K3Ag3Bi2 (R-3m) was studied in HSE06 hybrid DFT, where its calculated E_g (direct) equals 1.49 eV.
Within HSE06 hybrid DFT, Br2N2TiZr (P2/c, monoclinic) is found to have a calculated E_g (direct) of 2.18 eV.
AsCa2I (R-3m, rhombohedral) was studied in HSE06 hybrid DFT, where its calculated E_g (direct) equals 2.56 eV.
PbEuTe2 (P4/mmm) was studied in r2SCAN+rVV10, where its calculated E_g (direct) equals 0.20 eV.
Within HSE06 hybrid DFT, AlInO2 (I-42d, tetragonal) is found to have a calculated E_g (direct) of 2.55 eV, a density ρ of 4.81 g/cm3 and a formation energy ΔE_cp relative to the most competing phases of 254 meV per atom.
Within HSE06 hybrid DFT, Ba3CsN3Te3 (P2/m, monoclinic) is found to have a calculated E_g (direct) of 2.51 eV.
Within HSE06 hybrid DFT, Cl5KSn2 (I4/mcm, tetragonal) is found to have a calculated E_g (direct) of 3.84 eV.
H6PdRb2 (Fm-3m, cubic) was studied in HSE06 hybrid DFT, where its calculated E_g (direct) equals 4.50 eV.
InLi3S4Zn (Pmn21, orthorhombic) was studied in r2SCAN meta-GGA, where its calculated E_g (direct) equals 2.68 eV.
LuNaO2 (C2, monoclinic) was studied in HSE06 hybrid DFT, where its calculated E_g (direct) equals 5.71 eV.
Within r2SCAN+rVV10, BiLiO3 (C2/m, monoclinic) is found to have a calculated E_g (direct) of 1.59 eV. Measurements on BiLiO3 (Pccn) find an optical gap of 1.7 eV (diffuse reflectance).
Cu5Ge4Li3O12 (P2/m, monoclinic) was studied in HSE06 hybrid DFT, where its calculated E_g (direct) equals 2.65 eV.
Within r2SCAN meta-GGA, NaNbO2 (P63/mmc, hexagonal) is found to have a calculated E_g (direct) of 1.84 eV.
Within HSE06 hybrid DFT, Ba2MgO6Se (Fm-3m, cubic) is found to have a calculated E_g (direct) of 2.71 eV.
Within HSE06 hybrid DFT, CsCu(OH)2 (P21/c) is found to have a calculated E_g (direct) of 4.74 eV.
CuScSe2 (P63mc, hexagonal) was studied in HSE06 hybrid DFT, where its calculated E_g (direct) equals 2.23 eV.
Within HSE06 hybrid DFT, BaPS4 (P-1) is found to have a calculated E_g (direct) of 3.36 eV.
Within HSE06 hybrid DFT, BaITe (C2/m, monoclinic) is found to have a calculated E_g (direct) of 1.08 eV.
Within HSE06 hybrid DFT, La2O2Se (P-3m1, trigonal) is found to have a calculated E_g (direct) of 3.65 eV.
Within r2SCAN meta-GGA, Cu3Ge2LiO6 (C2/m, monoclinic) is found to have a calculated E_g (direct) of 1.38 eV.
Within HSE06 hybrid DFT, ClK3Te (Pnma, orthorhombic) is found to have a calculated E_g (direct) of 2.84 eV.
BiCaClO2 (P21/m, monoclinic) was studied in HSE06 hybrid DFT, where its calculated E_g (direct) equals 4.96 eV.
ScGaCO (R3m) was studied in HSE06+D3, where its calculated E_g (direct) equals 3.16 eV, its density ρ equals 5.08 g/cm3 and its formation energy ΔE_cp relative to the most competing phases equals 421 meV per atom.
Ca2FN (I41/amd, tetragonal) was studied in HSE06 hybrid DFT, where its calculated E_g (direct) equals 3.14 eV.